Calculated properties

Within r2SCAN with HSE06 band edges, O vacancy in Lu3ScO6 (R-3) (site 18f at 0.03 0.21 0.4) is found to have a zero phonon line (electron capture at charge +2) of 3.03 eV, a relaxation energy (electron capture at charge +2) of 0.98 eV, a mean phonon energy (electron capture at charge +2) of 48 meV, a lower bound on the Huang Rhys factor (electron capture at charge +2) of 20.6, a classical barrier to nonradiative capture (electron capture at charge +2) of 1.07 eV and an emission peak if radiative (electron capture at charge +2) of 2.05 eV.

Gallium-vacancy-assisted migration of gallium-site magnesium in zinc blende GaP (-4 charge state) was studied in HSE06 (remark: The guest and the vacancy have formal charges of one sign, so they may repel, and be kept together only by the definition; In r2SCAN a form with the empty site further from the guest, or the host further rearranged, lies up to 0.3 eV below the lowest compact form; The r2SCAN search in 216 sites also met a path whose top is at only about 1.8 eV; this method missed its lab check), where its migration barrier (in all three dimensions) equals 2.14 eV.

A rhenium atom occupying a molybdenum lattice site in 2H-MoTe₂ was studied in r2SCAN+rVV10 with HSE06 band edges, where its transition level above valence band (+1/0) equals 0.89 eV, its transition level below conduction band (+1/0) equals 0.30 eV, its transition level above valence band (0/-1) equals 1.16 eV and its transition level below conduction band (0/-1) equals 0.03 eV.

Within RPA+ on r2SCAN's orbitals, interstitial manganese diffusion in ordered zinc blende Si₀.₅Ge₀.₅ (+1 charge state, unpaired electrons: 4) (remark: r2SCAN's gap at that k-point is only 0.46 eV in one structure, and the RPA is unsure at small gaps) is found to have a migration barrier (in all three dimensions) of 0.53 eV.